Relaxed structures from a DFT study of the reaction RhCp(CO)2* → RhCp(CO)* + CO* on Rh(211) precovered with 7.9 O per nm²

They can include metastable forms and reference structures, such as a clean host or a free molecule. Learned potentials proposed many of the starting structures, and made any amorphous part.

A slab (O14Rh120), relaxed in rev-vdW-DF2 with the first 60 atoms held:
134
Lattice="13.4753 0 0 -2.6951 13.2031 0 0 0 25" pbc="T T F"
Rh 6.738 0 6
Rh -0.27 1.32 6
Rh 6.199 2.641 6
Rh -0.808 3.961 6
Rh 5.66 5.281 6
Rh -1.347 6.601 6
Rh 5.121 7.922 6
Rh -1.887 9.242 6
Rh 4.582 10.562 6
Rh -2.426 11.883 6
Rh 2.156 0.44 6.778
Rh 8.624 1.76 6.778
Rh 1.617 3.081 6.778
Rh 8.085 4.401 6.778
Rh 1.078 5.721 6.778
Rh 7.546 7.042 6.778
Rh 0.539 8.362 6.778
Rh 7.007 9.682 6.778
Rh 0 11.002 6.778
Rh 6.468 12.323 6.778
Rh 11.05 0.88 7.556
Rh 4.043 2.2 7.556
Rh 10.511 3.521 7.556
Rh 3.504 4.841 7.556
Rh 9.972 6.161 7.556
Rh 2.965 7.482 7.556
Rh 9.433 8.802 7.556
Rh 2.426 10.122 7.556
Rh 8.894 11.443 7.556
Rh 1.887 12.763 7.556
Rh 0 0 8.334
Rh 6.468 1.32 8.334
Rh -0.539 2.641 8.334
Rh 5.929 3.961 8.334
Rh -1.078 5.281 8.334
Rh 5.39 6.601 8.334
Rh -1.617 7.922 8.334
Rh 4.851 9.242 8.334
Rh -2.156 10.562 8.334
Rh 4.312 11.883 8.334
Rh 8.894 0.44 9.112
Rh 1.887 1.76 9.112
Rh 8.355 3.081 9.112
Rh 1.347 4.401 9.112
Rh 7.816 5.721 9.112
Rh 0.808 7.042 9.112
Rh 7.277 8.362 9.112
Rh 0.27 9.682 9.112
Rh 6.738 11.002 9.112
Rh -0.269 12.323 9.112
Rh 4.312 0.88 9.89
Rh 10.78 2.2 9.89
Rh 3.773 3.521 9.89
Rh 10.241 4.841 9.89
Rh 3.234 6.161 9.89
Rh 9.702 7.482 9.89
Rh 2.695 8.802 9.89
Rh 9.163 10.122 9.89
Rh 2.156 11.443 9.89
Rh 8.624 12.763 9.89
Rh 5.656 5.258 10.639
Rh 5.111 7.907 10.613
Rh 4.578 10.551 10.637
Rh 11.04 11.891 10.636
Rh 4.043 13.186 10.643
Rh 13.195 1.343 10.655
Rh 6.2 2.611 10.683
Rh 12.656 3.961 10.663
Rh 12.117 6.616 10.665
Rh 11.557 9.257 10.683
Rh 2.15 0.437 11.411
Rh 8.076 4.378 11.387
Rh 1.06 5.723 11.399
Rh 7.513 7.008 11.394
Rh 0.51 8.377 11.414
Rh 6.978 9.667 11.404
Rh -0.037 11.006 11.429
Rh 6.486 12.323 11.372
Rh 8.605 1.744 11.499
Rh 1.6 3.089 11.467
Rh 11.045 0.875 12.179
Rh 4.046 2.213 12.173
Rh 10.486 3.538 12.186
Rh 3.506 4.845 12.162
Rh 9.947 6.146 12.185
Rh 2.918 7.477 12.181
Rh 9.403 8.756 12.169
Rh 2.424 10.132 12.164
Rh 8.88 11.44 12.168
Rh 1.887 12.775 12.158
Rh 13.441 0.053 12.948
Rh -0.52 2.686 13.046
Rh 12.309 5.3 13.017
Rh 5.355 6.569 12.962
Rh 11.783 7.97 13.05
Rh 4.858 9.162 12.96
Rh 4.351 11.775 12.969
Rh 6.491 1.198 13.083
Rh 5.878 3.923 13.062
Rh 11.289 10.641 13.084
Rh 7.741 5.707 13.729
Rh 7.248 8.268 13.694
Rh 8.943 0.355 13.815
Rh 1.361 4.468 13.844
Rh 0.349 9.779 13.841
Rh 6.774 10.845 13.775
Rh 1.887 1.842 13.853
Rh 8.3 3.004 13.864
Rh 0.82 7.149 13.87
Rh -0.262 12.363 13.869
Rh 2.805 8.851 14.43
Rh 9.087 9.914 14.447
Rh 3.31 6.348 14.479
Rh 9.612 7.465 14.528
Rh 2.234 11.589 14.524
O 0.987 0.268 14.61
Rh 4.321 1.062 14.628
Rh 10.835 2.217 14.591
Rh 3.778 3.626 14.567
Rh 10.186 4.84 14.61
O -0.086 5.525 14.628
O 6.904 4.229 14.713
O -0.627 8.263 14.68
O 5.429 11.895 14.656
Rh 8.829 12.508 14.651
O 5.939 0.135 14.857
O 12.652 2.582 14.941
O 10.366 11.264 14.91
O 0.456 11.14 15.295
O 10.227 0.492 15.393
O 2.988 2.076 15.547
O 9.433 3.259 15.513
O 2.608 4.919 15.508
O 10.268 6.328 15.815
